First-principles data

crystal, system, method, remark, result
"indium zinc oxide (amorphous, 1 In per 5 Zn)", "O atom (neighbours Zn at 1.97 Å (which has 4 O), In at 2.07 Å (5 O), Zn at 2.08 Å (5 O)), quenched structure 6, no defects, broadening of 1 eV, energy axis shifted so the ZnO peak matches experiment", LAK with a full core hole on r²SCAN geometries, such values missed their lab check; a learned potential made the glass, onset of the O K-edge absorption (where the cross-section reaches 0.25 Mb) 531.12 eV; centroid of the O K-edge absorption (over 528 to 548 eV) 538.07 eV; peak energy of the O K-edge absorption (1st of 3 peaks) 533.6 eV; peak energy of the O K-edge absorption (2nd of 3 peaks) 538.0 eV; peak energy of the O K-edge absorption (3rd of 3 peaks) 546.4 eV
"InGaZnO₄ (amorphous, low density, 5.53 g/cm³)", "O atom (neighbours Ga at 1.87 Å (which has 4 O), Zn at 1.89 Å (4 O), In at 2.06 Å (5 O); 3.23 Å from the defect) at an O vacancy (charge 0; the missing O was bonded to 1 Ga and 3 Zn; nearest metals Zn at 1.7 Å, Ga at 1.8 Å, Zn at 2.2 Å, Zn at 3.3 Å and Zn at 3.5 Å), spectral broadening 1 eV, measured ZnO peak used as the energy calibration standard", r²SCAN with half a core hole, such values missed their lab check; a learned potential made the glass, onset of the O K-edge absorption (where the cross-section reaches 0.25 Mb) 531.30 eV; centroid of the O K-edge absorption (over 528 to 548 eV) 538.82 eV; peak energy of the O K-edge absorption (1st of 4 peaks) 532.8 eV; peak energy of the O K-edge absorption (2nd of 4 peaks) 535.0 eV; peak energy of the O K-edge absorption (3rd of 4 peaks) 538.7 eV; peak energy of the O K-edge absorption (4th of 4 peaks) 546.9 eV
"indium gallium oxide (amorphous, 1 In per 5 Ga)", "O atom (neighbours Ga at 1.81 Å (which has 5 O), Ga at 1.84 Å (4 O), Ga at 2.31 Å (6 O)), quenched structure 2, no defects, broadening of 1 eV, energy axis shifted so the ZnO peak matches experiment", r²SCAN with half a core hole, such values missed their lab check; a learned potential made the glass, onset of the O K-edge absorption (where the cross-section reaches 0.25 Mb) 531.96 eV; centroid of the O K-edge absorption (over 528 to 548 eV) 539.08 eV; peak energy of the O K-edge absorption (the only peak) 537.7 eV
amorphous indium gallium zinc oxide with an atomic ratio of In:Ga:Zn = 4:1:1, "mean spectrum of 8 random O atoms, quenched structure 7, no defects, broadening of 1 eV, energy axis shifted so the ZnO peak matches experiment", LAK with a full core hole on r²SCAN geometries, such values missed their lab check; a learned potential made the glass, onset of the O K-edge absorption (where the cross-section reaches 0.25 Mb) 531.55 eV; centroid of the O K-edge absorption (over 528 to 548 eV) 538.26 eV; peak energy of the O K-edge absorption (1st of 2 peaks) 533.7 eV; peak energy of the O K-edge absorption (2nd of 2 peaks) 536.5 eV
"indium gallium oxide (amorphous, 3 In per 1 Ga)", "O atom (neighbours Ga at 1.90 Å (which has 5 O), In at 2.12 Å (5 O), In at 2.18 Å (6 O)), quenched structure 8, no defects, broadening of 1 eV, energy axis shifted so the ZnO peak matches experiment", r²SCAN with half a core hole, such values missed their lab check; a learned potential made the glass, onset of the O K-edge absorption (where the cross-section reaches 0.25 Mb) 531.75 eV; centroid of the O K-edge absorption (over 528 to 548 eV) 538.53 eV; peak energy of the O K-edge absorption (1st of 3 peaks) 534.1 eV; peak energy of the O K-edge absorption (2nd of 3 peaks) 536.2 eV; peak energy of the O K-edge absorption (3rd of 3 peaks) 539.5 eV
amorphous Ga-Zn oxide (Ga:Zn = 1:5), "random O atom, defect-free", LAK with a full core hole on r²SCAN geometries, such values missed their lab check; a learned potential made the glass, "onset of the O K-edge absorption (where the cross-section reaches 0.25 Mb, with 1 eV broadening, calibrated to ZnO's measured peak, mean over 56 sites) 532.16 eV; onset of the O K-edge absorption (where the cross-section reaches 0.25 Mb, with 1 eV broadening, calibrated to ZnO's measured peak, lowest of 56 sites) 531.35 eV; onset of the O K-edge absorption (where the cross-section reaches 0.25 Mb, with 1 eV broadening, calibrated to ZnO's measured peak, highest of 56 sites) 532.87 eV; scatter (1σ) of the onset of the O K-edge absorption (over 56 sites) 0.31 eV; onset of the O K-edge absorption (where the cross-section reaches 0.25 Mb, with 1 eV broadening, calibrated to ZnO's measured peak, mean over the 3 sites where it's bonded to 2 Ga and 1 Zn) 532.42 eV; onset of the O K-edge absorption (where the cross-section reaches 0.25 Mb, with 1 eV broadening, calibrated to ZnO's measured peak, mean over the 6 sites where it's bonded to 1 Ga and 2 Zn) 532.06 eV"
amorphous In-Ga-Zn oxide (In:Ga:Zn = 1:1:2), "O atom (neighbours Ga at 1.87 Å (which has 4 O), Ga at 1.87 Å (4 O), Zn at 1.92 Å (4 O)), defect-free, quenched sample 7, rearranged to a lower form, 1 eV broadening, energy scale calibrated to ZnO's measured peak", r²SCAN with half a core hole, such values missed their lab check; a learned potential made the glass, onset of the O K-edge absorption (where the cross-section reaches 0.25 Mb) 532.50 eV; centroid of the O K-edge absorption (over 528 to 548 eV) 539.03 eV; peak energy of the O K-edge absorption (the only peak) 537.3 eV
amorphous In-Zn oxide (In:Zn = 5:1), "O atom (neighbours In at 2.08 Å (which has 6 O), In at 2.09 Å (5 O), In at 2.12 Å (6 O), In at 2.53 Å (7 O)), defect-free, quenched sample 6, 1 eV broadening, energy scale calibrated to ZnO's measured peak", r²SCAN with half a core hole, such values missed their lab check; a learned potential made the glass, onset of the O K-edge absorption (where the cross-section reaches 0.25 Mb) 531.26 eV; centroid of the O K-edge absorption (over 528 to 548 eV) 538.58 eV; peak energy of the O K-edge absorption (1st of 2 peaks) 533.4 eV; peak energy of the O K-edge absorption (2nd of 2 peaks) 538.1 eV